Simulation summary

Ba2Zn4BiP3 (C222) by DFT (r2SCAN) (remark: doubtful) -> energy relative to the composition-weighted average of BaZn₂Bi₂ and BaZn₂P₂ in their I4/mmm forms 30.21 meV/atom